Computed values

tetragonal InMnV (I4mm, #107)
functional: PBEsol
lowest zone-center optical phonon frequency (negative if imaginary): 154.6 1/cm

rhombohedral WTa4 (R-3m, #166), -3% axial strain in the [11-20] direction
functional: PBEsol
lowest zone-center optical phonon frequency (negative if imaginary): 129.2 1/cm

monoclinic Cd3PBrI2 (Pm, #6), +0.75% axial strain in the [010] direction
functional: PBEsol
lowest zone-center optical phonon frequency (negative if imaginary): 23.92 1/cm

wolframite-type NiMoO4 (P2/c), +2.4% uniaxial strain along [100]
functional: HSEsol
remark: not the ground state
lowest zone-center optical phonon frequency (negative if imaginary): 110.6 1/cm